Simulation summary

## amorphous SiO₂ surface bearing 4.1 OH groups per nm², bis(2,4-dimethylpentadienyl)ruthenium adsorbed on a full inhibitor layer of acetic acid (bound by AcOH + OH* → C2H3O2* + H2O; 3.4 per nm²), less one molecule per cell,, 1.45 nm² cell, gas at 10 Pa
transition-state theory on optB88-vdW//r2SCAN+rVV10 results
remark: not checked against measurements; one patch of a glass that a learned potential made; the slab has a lower form; with estimated vibrations
base-10 logarithm of the equilibrium fractional coverage of the intact adsorbate at 250 °C, without reactions: -5.7

## a-Si₃N₄ with an areal density of 4.3 per nm² for NH₂ and 4.3 per nm² for NH, (1,3-cyclohexadiene)(p-cymene)ruthenium adsorbed on a full inhibitor layer of acetylacetone (enol) (bound by Hacac + NH2* → C5H7O2* + NH3; 3.4 per nm²), less one molecule per cell,, 1.16 nm² cell, gas at 10 Pa
transition-state theory on optB88-vdW//r2SCAN+rVV10 results
remark: not checked against measurements; crowded by its periodic images; one patch of a glass that a learned potential made; the slab has a lower form; with estimated vibrations
base-10 logarithm of the equilibrium fractional coverage of the intact adsorbate at 250 °C, without reactions: -4.7

## clean W(110), dimethylbis(methylcyclopentadienyl)hafnium adsorbed, 1.13 nm² cell, gas at 10 Pa
transition-state theory on optB88-vdW//r2SCAN+rVV10 results
remark: not checked against measurements; crowded by its periodic images; the adsorbed molecule has a nearly broken bond
base-10 logarithm of the equilibrium fractional coverage of the intact adsorbate at 250 °C, without reactions: 0.0